We ran rVV10 on C28H24N2O4S4 [P-1] (at 2 GPa) (remark: doubtful: the cell isn't fully relaxed) and found that its calculated electronic band gap is 0.8 eV.